Simulation summary

We ran PBEsol+D3(BJ) on Mg7CuSi4 [Cm, monoclinic] (middle dopant–dopant configuration) and found that its electronic density of states near the Fermi level (within about 0.4 eV) is 0.294 states/eV per atom.